Simulation summary

Ba3La2GeS4(010) surface in Cm / r2SCAN meta-GGA / surface energy 0.43 J/m²